Calculated properties

At the r2SCAN level, LiGdCu8Sb6F48 (space group No. 148) shows a modulus of rigidity (G) of 12 GPa and a Young's modulus E of 31 GPa. According to r²SCAN+rVV10, intermetallic Ba2LaCu4 (space group No. 166) has a modulus of rigidity (G) of 9 GPa and a Young's modulus E of 24 GPa. At the r2SCAN level, CaO (space group P63/mmc) shows a modulus of rigidity (G) of 69 GPa and a Young's modulus E of 171 GPa. When CaO (Fm-3m) is measured, the Young's modulus is 181 GPa (polycrystal, 273 K). When CaO (lime, Fm-3m) is measured, the shear modulus is 81.2 GPa (298 K). At the r2SCAN level, Hf7SnO15 (space group P21) shows a modulus of rigidity (G) of 81 GPa and a Young's modulus E of 207 GPa.